compound, symmetry, case, functional, remark, result
orthorhombic BeSiN2, Pna21, -, r²SCAN, -, ε_inf 4.27; min. optical phonon freq. 304 cm⁻¹; highest zone-centre vibrational frequency including the LO shift 1105 cm⁻¹; reciprocal effective permittivity for polarons (1/ε∞ − 1/ε0) 0.1156
Al2SbAs, I-42d, -, HSEsol, -, calculated E_gap 1.74 eV
PaVO5, C2/c, -, Boltzmann equation in the hybrid HSE06, -, "coherence fraction κC/κL at 300 K (HSE06, BTE) 14.28 %; ratio of κL along the most conductive direction to that along the least conductive at 300 K (Boltzmann transport, HSE06) 3.06; min. principal κL (300 K, BTE, HSE06) 1.12 W/m·K; average phonon linewidth-to-frequency ratio at 300 K from the Boltzmann transport equation with HSE06 4.41 %; mean phonon thermal conductivity at 300 K from Boltzmann transport with the HSE06 hybrid functional 2.53 W/m·K; isotropically averaged κph for 50 nm grains at 300 K at the HSE06 level 1.9 W/m·K"
tetragonal Mg2Cd3Se5, No. 119, -, r2SCAN+rVV10, -, r2SCAN Boltzmann-transport lattice thermal conductivity κl along the best-conducting direction at 300 K 5.22 W/m·K
Y5Te4I, I4/m, temperature: 300, Boltzmann equation in r2SCAN+rVV10, -, "r2SCAN Boltzmann-equation mean phonon linewidth relative to frequency at 300 K 5.80 %; Wigner coherence term as a fraction of the total lattice thermal conductivity at 300 K (r2SCAN, Boltzmann transport) 14.70 %"
NaHf2ZrN4, R3m, -, r²SCAN, -, magnetic moment per atom 0.00 μB per atom
orthorhombic NiMnFeS4, No. 74, (011) surface, r²SCAN, -, WF 6.04 eV
orthorhombic Gd3SbO7, No. 63, (011) surface, r²SCAN, -, VBM depth below vacuum 6.04 eV
Li2MgGeTe4, I-4, (102) surface, r2SCAN+rVV10, -, γ_surf 0.49 J/m^2
trigonal NiAsO3, No. 162, temperature: 300, Boltzmann equation in r2SCAN+U, without scattering by spins, "average lattice thermal conductivity at 300 K (r2SCAN+U) 19.06 W/m·K; r2SCAN+U BTE phonon thermal conductivity κph in the direction of poorest heat conduction at 300 K 14.72 W/m·K; ratio of κph along the most conductive direction to that along the least conductive (300 K, Boltzmann equation, r²SCAN+U) 1.44"
tetragonal zirconium silicon selenide, No. 129, -, r²SCAN, -, E_f -1.21 eV atom⁻¹
monoclinic HfMoO4, No. 12, -, PBEsol, -, E_f -2.66 eV atom⁻¹
trigonal TlHf3S6, No. 164, -, r²SCAN, -, E_f -1.64 eV atom⁻¹
orthorhombic SrLaGa3, No. 63, -, isotropic Eliashberg theory in r2SCAN, -, isotropic Migdal–Eliashberg critical temperature 1.0 K
orthorhombic CaSmGa2Al2, No. 44, -, r2SCAN with the coupling to phonons, -, electronic specific heat coefficient γ calculated with r2SCAN 11.73 mJ/(mol K²)
tetragonal Cu2CdSiS4, No. 121, -, r2SCAN+rVV10, -, E_f -0.65 eV atom⁻¹